When the Gd-Au-Li compound GdAu2Li [Fm-3m] is calculated with r²SCAN, the average DOS within approximately ±0.2 eV of the Fermi level is 0.576 states/eV per atom, the mean Fermi velocity ⟨v_F⟩ is 6.464 10⁵ m/s, the spin polarization near the Fermi level is 5.34 %, the c11 is 90.04 GPa, the c12 is 66.70 GPa and the c44 is -12.70 GPa.
We ran LDA on the ruthenium copper oxide RuCu2O5 [I4mm] and found that its average DOS within approximately ±0.2 eV of the Fermi level is 0.234 states/eV per atom.
We ran r²SCAN+D3(BJ) on the hafnium zirconium tantalum sulfide HfZrTaS6 [Cm] and found that its average DOS within approximately ±0.2 eV of the Fermi level is 0.316 states/eV per atom, its Hill shear modulus is 29.32 GPa, its Young's modulus (Voigt–Reuss–Hill average) is 71.21 GPa and its Poisson's ratio from the Hill-averaged bulk and shear moduli is 0.214.
When Lu4InGaN2 [P-6m2] (on the lattice of Y4InGaN2) is calculated with GGA-PBEsol, the average DOS within approximately ±0.2 eV of the Fermi level is 0.503 states/eV per atom, the Hill shear modulus is 52.95 GPa, the Young's modulus (Voigt–Reuss–Hill average) is 126.4 GPa, the c11 is 145.5 GPa, the c12 is 35.75 GPa and the c13 is 29.83 GPa.